{"compound": "PBrCl4", "space_group": "P4/nmm", "system": "(111) surface", "method": "r2SCAN+rVV10", "surface energy [J/m²]": 0.17}
{"compound": "TaMnAl", "space_group": "Imma", "system": "(011) surface", "method": "r2SCAN", "surface energy [J/m²]": 2.43}